Cs3SrMn2F9 (P-3m1) by r²SCAN+U → electron effective mass 0.47 m₀
C6H8N2O4S (P21/m) by r²SCAN+rVV10 → electron effective mass 4.00 m₀